We ran PET-OMat-S (machine-learned potential) on LiNbO3-type ZnTiO$_{3}$ and found that its mean atomic volume is 10.6 A^3/atom.
We ran PET-OMat-S (machine-learned potential) on Sn4Si3Ge [Cm] and found that its mean atomic volume is 28.4 A^3/atom.
When Zn$_{6}$Te$_{5}$Se [P$\bar{4}$m2] is calculated with DFT-LDA, the mean atomic volume is 26.4 A^3/atom.
We ran GGA-PBE on K$_{2}$PbSiTe$_{4}$ [C2/m] and found that its mean atomic volume is 34.3 A^3/atom.